Computed values

At the PW91 level, a neutral Ta self-interstitial in NbTaC [P3m1] (supercell size: 27 atoms, reference: pure elements) (remark: doubtful: it includes the strain energy of another functional's geometry) shows an energy of formation of 7.94 eV.
According to GGA-PBE, the neutral Cd vacancy in ordered Cd$_{0.5}$Zn$_{0.5}$O [P$\bar{4}$m2] ((001) biaxial strain ε = -2.4% (indexed on the ordered crystal's axes), 32 atoms per cell, elemental reference states) (remark: doubtful: it includes the strain energy of another functional's geometry) has an energy of formation of 4.11 eV.